First-principles data

Compound, Space group, System, Theory, Result, measured
Nb2Zr3Ca4F30, "C2/m, no. 12", -, PBE0, volumetric mass density 2.55 g/cm^3; energy above the lowest-energy combination of other phases 15 meV per atom, -
LaCrOSe2, Pnma, -, r2SCAN, volumetric mass density 6.21 g/cm^3; energy above the lowest-energy combination of other phases -36 meV per atom; cohesive energy per atom 5.23 eV per atom, -
RuCrSr2O6, "P63mc, no. 186", transition: Curie, "r²SCAN linear response, mean field", Curie temperature TC in the mean-field approximation (linear-response method) 1117 K, -
AgAu3I4, C2/m, -, HSE06+D3, ΔEf -0.04 eV per atom, -
Pa2MnO6, "I4/mmm, no. 139", -, r²SCAN+U, volumetric mass density 9.00 g/cm^3; energy above the lowest-energy combination of other phases -64 meV per atom, -
Li2FeSiO4, P21/m, -, r²SCAN+U, ΔEf -2.38 eV per atom, -
TlNi(CN)3, C2, no spin, r2SCAN, V/N 18.6 A^3/atom, -
Ti4V3C2N5, R-3m, -, r2SCAN, maximum on-site magnetic moment 0.77 μ_B; net magnetization 0.00 T; abs(P(EF)) 0.0 %; ferromagnetic stabilization energy relative to the lowest competing magnetic order -43 meV per magnetic atom, -
TaNa2SbO6, "Fm-3m, no. 225", -, PBE, bulk modulus K 175 GPa, -
ZrNi2S4, "C2/m, no. 12", -, r²SCAN+rVV10, maximum on-site magnetic moment 1.28 μ_B; net magnetization 0.00 T; ferromagnetic stabilization energy relative to the lowest competing magnetic order -73.9 meV per magnetic atom, -
Cs2Se, "P4/mmm, no. 123", -, rev-vdW-DF2, magnetic moment per atom 0.00 μB/atom, -
suredaite (SnPbS3), -, -, HSE06, computed electronic band gap 1.60 eV, band gap 1.05 eV (orthorhombic)